Simulation summary

Within r2SCAN+rVV10, the ligand transfer F* + Hhfac → hfac* + HF, which hands hfac to the added Hf atom (originally bonded to 6 F) on HfF₄(100) plus one HfF₄ unit (1.52 nm² cell) (remark: not checked against measurements; the product has a lower form) is found to have an E(separated products) − E(most strongly bound state found) of 1.30 eV.

An O atom (neighbours Ga at 1.84 Å (which has 4 O), Ga at 1.84 Å (4 O), Ga at 1.90 Å (4 O)) in a-Ga₂O₃ (defect-free, quenched sample 6, rearranged to a lower form, 1 eV broadening, energy scale calibrated to ZnO's measured peak) was studied in LAK with a full core hole on r2SCAN geometries (remark: such values missed their lab check; a learned potential made the glass), where its oxygen K-edge XAS onset (0.25 Mb cross-section threshold) equals 533.36 eV, its centre of gravity of the oxygen K-edge X-ray absorption spectrum over 528–548 eV equals 538.87 eV and its position of the only O K-edge absorption peak equals 536.9 eV.

Hf on Al's site next to Si on Al's site in wurtzite AlN (space group P63mc) (charge -1, spin 1/2, about Cs symmetry, nucleus: Hf with 5 N at 2.00 to 2.93 Å and 1 Si at 2.58 Å, part of the defect and with the most spin) was studied in r2SCAN on HSE06 geometries, where its net unpaired spin inside the atomic Voronoi polyhedron equals 0.363 electrons.

Within HSE06 on r2SCAN geometries, an O atom (bonded to 2 In and 2 Ga; 3.25 Å from the defect) at an O vacancy (charge 0; the missing O was bonded to 1 In and 2 Ga; nearest metals In at 1.7 Å, Ga at 1.8 Å, Ga at 2.8 Å, Ga at 3.1 Å and In at 3.3 Å) in amorphous indium gallium oxide with an atomic In:Ga ratio of 1:2 (remark: such values missed their lab check; a learned potential made the glass; includes a lasting rearrangement of the glass) is found to have a C_Q (e²qQ/h) of ¹⁷O of -2.85 MHz.

The reaction SbH3(g) → SbH2* + H* (dissociative adsorption; SbH2 goes to the Al atom and H to the As atom) at two bonded surface atoms (bare Al and bare As) on clean AlAs(110) surface (1.36 nm² cell) was studied in r2SCAN+rVV10 (remark: not checked against measurements), where its reactant Ead (negative for exothermic adsorption) equals -0.78 eV, its reaction energy ΔEr with respect to the isolated reactants equals -0.37 eV and its reaction energy from the separated reactants to the product, at the best site found equals -1.14 eV.

the reaction Al(hfac)(CH3)2* → Al(CH3)2* + hfac* on Rh(100) (hfac: hexafluoroacetylacetonate) was studied in RPBE//rev-vdW-DF2 (remark: this method puts whole depositions too far uphill), where its ΔE_rxn (species adsorbed separately) equals 0.34 eV.

Within PBEsol on HSE06 geometries, a complex of silicon at the hafnium position and tantalum at the hafnium position in ZrHfO₄ (space group Pc) (polar orthorhombic phase, Hf and Zr in alternate (001) planes, charge 0, spin 1/2, about C1 symmetry, nucleus: O with 1 Ta at 2.10 Å, 2 Zr at 2.15 to 2.20 Å and 1 Hf at 2.26 Å, 2.1 Å from the atom with the most spin) (remark: this charge is never the stable one) is found to have an isotropic ¹⁷O HFCC of 1.59 MHz, a ¹⁷O dipolar hyperfine coupling T (A∥ = a_iso + 2T) of -3.27 MHz and a net unpaired spin inside the atomic Voronoi polyhedron of 0.040 electrons.

gaseous TiCl3(dmp) (name: trichloro(3-dimethylaminopropyl)titanium) was studied in ωB97X-D3(BJ), where its Hirshfeld charge of the titanium atom equals 0.39 e, its minimum Hirshfeld atomic charge q(Cl) equals -0.20 e, its highest Hirshfeld charge on any Cl atom equals -0.17 e and its Hirshfeld charge on the 3-dimethylaminopropyl ligand equals 0.17 e.

the reaction Hf(cyclo[CCHCHCHCH])(NH)* → Hf(NH)* + cyclo[CCHCHCHCH]* on Hf/N-terminated HfN(100) was studied in RPBE//rev-vdW-DF2 (remark: this method puts whole depositions too far uphill), where its ΔE_rxn (species adsorbed separately) equals 1.71 eV.

Within G0W0@ωB97X-D3(BJ)//ωB97X-D3(BJ), gaseous ScHCl2 (name: dichlorohydridoscandium) (remark: not checked against measurements) is found to have a binding energy of occupied level 1 counted down from the HOMO, degenerate levels counted once of 10.9 eV, a binding energy of occupied level 2 counted down from the HOMO, degenerate levels counted once of 12.1 eV, a binding energy of occupied level 3 counted down from the HOMO, degenerate levels counted once of 12.3 eV, a binding energy of occupied level 4 counted down from the HOMO, degenerate levels counted once of 12.7 eV, a binding energy of occupied level 5 counted down from the HOMO, degenerate levels counted once of 13.3 eV and a binding energy of occupied level 6 counted down from the HOMO, degenerate levels counted once of 24.4 eV.

Within PBEsol on HSE06 geometries, Cd on Ge's site in diamond-cubic Ge (space group Fd-3m) (at the measured lattice, charge 0, spin 1, about C3v symmetry, nucleus: Ge with 3 Ge at 2.41 to 2.44 Å and 1 Cd at 2.57 Å, with the most spin, mean of 3 alike) (remark: probably depends on the cell's size; sensitive to the k-mesh; the isotropic part lacks core polarization) is found to have an isotropic hyperfine coupling A_iso of the ⁷³Ge nucleus of -7.19 MHz and a b(⁷³Ge) (hyperfine tensor with A∥ = a + 2b) of -3.04 MHz.

Within HSE06 on r2SCAN geometries, an H atom (neighbours Ga at 1.57 Å (which has 3 O); nearest O at 2.66 and 2.69 Å) at an O vacancy holding one H (charge +1; as H on metal; the missing O was bonded to 1 In and 2 Ga; nearest metals Ga at 1.9 Å, In at 2.3 Å, Ga at 2.8 Å, In at 3.5 Å and In at 3.6 Å) in amorphous In-Ga oxide (In:Ga = 1:1) (remark: such values missed their lab check, which had only other elements; a learned potential made the glass) is found to have a ²H QCC (C_Q) of 0.079 MHz and a quadrupole asymmetry parameter η of 0.06.

Within ωB97M-V/C-PCM//B3LYP-D4, hydrolytic cleavage of the B–N bond of the BN cluster B(OH)₂-NHBH₂ in aqueous solution, aided by H₃PO₄ (3 further explicit waters, etchant at 1 mol/L, associative path) (remark: this method missed its lab check) is found to have a ΔG for forming the first intermediate, an adduct, from the separate reactants at 25 °C of 65.0 kJ/mol.

Within r2SCAN on HSE06 geometries, C on Al's site next to Zn on Al's site in α-Al2O3 (space group R-3c) (charge +3, spin 3/2, about C3 symmetry, nucleus: Al with 6 O at 1.81 to 2.03 Å, 1.93 Å from the atom with the most spin, mean of 3 alike) (remark: a state with opposed spins is lower; the ground state is unsure) is found to have a quadrupole coupling constant CQ(²⁷Al) of 4.64 MHz and a net unpaired spin inside the atomic Voronoi polyhedron of -0.007 electrons.

An In atom (bonded to 5 O; to 6 O without the defect; 3.63 Å from the defect) at an O vacancy holding one H (charge +1; as H on metal; the missing O was bonded to 1 In and 3 Zn; nearest metals Zn at 2.0 Å, In at 2.2 Å, Zn at 2.3 Å, In at 3.0 Å and Zn at 3.1 Å) in amorphous In-Zn oxide (In:Zn = 1:1) was studied in LAK on r2SCAN geometries (remark: such values missed their lab check, which had only other elements; a learned potential made the glass; includes a lasting rearrangement of the glass), where its ¹¹⁵In quadrupole coupling C_Q (eQV_zz/h) equals 353 MHz.

Within DD-r2SCAN, hafnium at the yttrium position in cubic Y₂O₃ (space group Ia-3) (on the Y site with 6 O neighbours at a mean 2.28 Å, net spin 1 μB at charge 0 and 0 μB at charge -1, in a metastable form at charge -1) (remark: a lower electronic state was found; such values missed their lab check) is found to have an E_opt (vertical), electron photoionization to the conduction band from charge -1 of 1.32 eV.

Within DD-r2SCAN, a complex of boron at the carbon position and scandium at the silicon position in 4H-SiC (space group P6₃mc) (in its lowest form at each charge) (remark: not checked against measurements) is found to have a lowest eigenvalue of the elastic dipole tensor in charge state 0 (positive for lattice expansion) of 11.7 eV, a second-largest principal component of the elastic dipole tensor for charge state 0 (positive if the defect expands the lattice) of 17.9 eV and an elastic dipole tensor, max. principal value (q = 0, > 0 for expansion) of 22.0 eV.

Within harmonic transition-state theory on r2SCAN+rVV10//rev-vdW-DF2, CH₃CH(CH)NCHCNC(CH₃)CH₃(ads) → CH₃C(CH₃)NCCHN(ads) + CH₃CHCH(ads) on mixed-terminated (Co/Si) CoSi₂(110) (remark: the same calculation in rev-vdW-DF2 missed its lab check on barriers) is found to have a lg(k_fwd/s⁻¹) at 200 °C of 6.0, a lg(k_fwd/s⁻¹) at 300 °C of 7.3, a lg(k_fwd/s⁻¹) at 400 °C of 8.3 and a common logarithm of the rate constant of the back reaction in s⁻¹ per site, at 300 °C and unit coverages of 2.5.

Within RPBE//r2SCAN+rVV10, the reaction WCl5 → WCl4* + Cl* (dissociative adsorption) on bare HfO₂(-111) in the monoclinic phase (1.31 nm² cell) (remark: r2SCAN+rVV10 missed its lab check on barriers) is found to have an energy barrier measured from the adsorbed state of 0.42 eV, a transition-state energy relative to the separated reactants of -1.03 eV and a reverse barrier of 0.29 eV.

A Cl atom (in Cl3Ti; bonded to Ti; one of 3 alike) of the adsorbed product of the step TiCl4 → TiCl3* + Cl* on clean InAs(110) surface (coverage 0.64 per nm²) was studied in PBEsol ΔSCF on r2SCAN+rVV10 geometries (remark: not checked against measurements; the product may have lower forms), where its Cl 2p3/2 core-level shift (CLS) from the line of Cl bound to Ti in gas-phase TiCl₄ equals -1.91 eV.

Sodium diffusing interstitially in TaC (space group Fm-3m) was studied in r2SCAN meta-GGA, where its Bader charge on Na in the most stable configuration equals 0.68 e, its μ(Na) in the lowest-energy state equals 0 μB, its ground-state relaxation volume equals 17.9 Å³, its nearest sodium-carbon separation in the lowest-energy state equals 2.06 Å and its nearest sodium-tantalum separation in the lowest-energy state equals 2.30 Å.

the aqueous cleavage of the In-P bond of In(OH)2(H2O)-PH2 (a cluster model of InP) by HF (4 further explicit waters, etchant at 1 mol/L, a path on which the metal first binds the new group) was studied in LC-ωPBE-D3(BJ)/SMD//B3LYP-D4 (remark: this method missed its lab check; the change with temperature is unreliable; the metal has fewer neighbors than in many solids, so may react far more easily than its film; the metal may hold too few waters; ωB97M-V's barriers on metals are below measured ones), where its log10 k (Eyring, per bond, k in s⁻¹, 80 °C, 1 M etchant) equals 3.1.

A complex of boron at the silicon position and sodium at an interstitial site in α-quartz SiO₂ (space group P3₂21) (charge -1, spin 1/2, about C1 symmetry, nucleus: O with 2 Si at 1.60 to 1.66 Å, 1.66 Å from the atom with the most spin) was studied in DD-PBE0 on HSE06 geometries (remark: this charge is never the stable one), where its isotropic ¹⁷O HFCC equals -53.9 MHz, its ¹⁷O dipolar hyperfine coupling T (A∥ = a_iso + 2T) equals -2.62 MHz, its eQV_zz/h at the ¹⁷O nucleus equals -5.79 MHz and its net unpaired spin inside the atomic Voronoi polyhedron equals 0.025 electrons.

Within ωB97M-V/SMD//B3LYP-D4 with 12 explicit outer waters, aqueous [VF5(H2O)]⁻ (octahedral, doublet) is found to have a total IAO charge on the outer water molecules of -0.02 e.

Within HSE06 on r2SCAN+rVV10 geometries, a parallel bilayer of GaSe-type AlS on HfS₂ in AbC AbbA stacking (sites lettered from the bottom, anions in capitals, strained to a common lattice) (remark: not checked against measurements) is found to have a calculated band gap of 1.67 eV.

Within HSE06 hybrid DFT, interstitial H close to the interface of a nitrided SiO₂ layer on 4H-SiC(11-20) (0.2 Å into the 4H-SiC from interface 1, bonded to 1 N at charge +1, bonded to 1 Si at charge -1) (remark: one site in one model; a metastable level; this method missed its lab check; includes rebonding) is found to have a vertical transition level for charge 0 to -1 above the VBM of 4H-SiC of 3.01 eV, a reorganisation energy released in charge state -1 after vertical charge transition from 0 of 1.81 eV, a vertical transition level for charge -1 to 0 above the VBM of 4H-SiC of 0.12 eV, a reorganisation energy released in charge state 0 after vertical charge transition from -1 of 1.07 eV and a ΔQ between the relaxed geometries of charge states 0 and -1 of 2.2 amu^½ Å.

Within r2SCAN+rVV10 on r2SCAN geometries, an Ag atom inserted into amorphous HfO₂ (charge +1, mean over cells) (remark: not checked against measurements; a learned potential made the glass; a lower path may be missing; the glass settles at the lowest site, which raises the barrier) is found to have a ΔE‡ for 10 Å migration from the lowest-energy site of 2.74 eV.

Within PBEsol ΔSCF on r2SCAN+rVV10 geometries, a C atom (in C8H23HfN4; bonded to 2 H and N, and to C of the surface) of reacted Hf(NMe2)4 (split into C8H23HfN4 (on C) and H (on C)) on unpassivated diamond (100) 2×1 with symmetric dimers (coverage 0.99 per nm²) (remark: its lab check passed, but had no case like this; other products may be lower) is found to have a C 1s BE (vs. E_vac of the adsorbate-free surface, one-point calibration to experiment) of 291.17 eV and a carbon 1s core-electron binding energy shift (ΔCEBE) from the same level in the substrate of 0.10 eV.

An O atom (bonded to 2 In and 2 Zn; 2.55 Å from the defect) at an O vacancy (charge 0; the missing O was bonded to 4 In; nearest metals In at 1.4 Å, In at 2.0 Å, In at 2.4 Å, In at 2.8 Å and Zn at 3.7 Å) in amorphous indium zinc oxide with an atomic In:Zn ratio of 2:1 was studied in r2SCAN meta-GGA (remark: not checked against measurements; a learned potential made the glass; with the core hole its sign may differ), where its initial-state chemical shift of the O 1s binding energy from its mean in the defect-free film equals 0.12 eV and its O 1s binding energy shift in the initial-state approximation, relative to the same atom without the defect equals 0.40 eV.

Aluminum diffusing interstitially in c-BAs (path: the lowest for long-range travel, charge +3) was studied in DFT (PBEsol) (remark: not checked against measurements), where its migration barrier equals 2.05 eV, its ΔVm (> 0 if the migration barrier rises under compression) equals 4.0 Å³, its slope of migration energy vs. tensile biaxial strain in the (001) plane equals -52 meV/%, its (∂Em/∂ε)_min over orientations, uniaxial stress along [110], tension positive equals -55 meV/% and its max. dE_m/dε over orientations (uniaxial stress ∥ [110], tensile ε > 0) equals 5 meV/%.

Within HISS, Ge substituting for Si near the a-SiO₂/a-InGaZnO₄ interface (2.4 Å into the amorphous SiO2 from interface 2, at a site bonded to 4 O, Fermi level at the VBM of amorphous InGaZnO4, against Ge and Si) (remark: one site in one model; not checked against measurements) is found to have an E_f (q = 0) of 3.86 eV.

Within r2SCAN molecular dynamics, one impact of a neutral 50 eV Ar atom on Si(100)-(2×1), with one Br on each dimer atom (incident at 30° from the normal, on a line that passes 1.73 Å from Br 2.1 Å above the top and 1.54 Å from Si 1.2 Å below the top, slab at 0 K, depths below the host's highest atom, negative above it) (remark: the slab is thin for this impact; one trajectory, not a mean) is found to have a depth of the projectile at t = 0.8 fs of -4.96 Å, a depth of the projectile at t = 5 fs of -4.39 Å, a depth of the projectile at t = 9.2 fs of -3.83 Å, a depth of the projectile at t = 13.4 fs of -3.27 Å, a depth of the projectile at t = 17.8 fs of -2.71 Å and a depth of the projectile at t = 22.6 fs of -2.14 Å.